Calculated properties

Na₄YTi₃Se₈ [#166] by r2SCAN => formation energy from the elements -1.52 eV atom⁻¹
Cu₅FeIn₆O₁₃ [#187] by r²SCAN+U => formation energy from the elements -1.50 eV atom⁻¹
Y₅Si₂ [#12] by r2SCAN => formation energy from the elements -0.55 eV atom⁻¹
RhPd2 [R-3m] by r2SCAN => formation energy from the elements 0.08 eV atom⁻¹
Hf₅Zn₄ [#139] by r2SCAN => formation energy from the elements -0.23 eV atom⁻¹
Ta3Nb2Ir15 [R-3m] by r2SCAN => formation energy from the elements -0.72 eV atom⁻¹
Ba₂FeCrO₅ [#187] by r²SCAN+U => formation energy from the elements -2.53 eV atom⁻¹
PdScAlTe₅ [#156] by r²SCAN+rVV10 => formation energy from the elements -0.70 eV atom⁻¹
YTi₂O₅ [#15] by r²SCAN+U => formation energy from the elements -3.42 eV atom⁻¹
Ni₃IrO₅ [#29] by r²SCAN+U => formation energy from the elements -1.09 eV atom⁻¹
Mg₃GeO₅ [#166] by r2SCAN => formation energy from the elements -2.65 eV atom⁻¹
Nb₂S₅ [#11] by r2SCAN => formation energy from the elements -1.05 eV atom⁻¹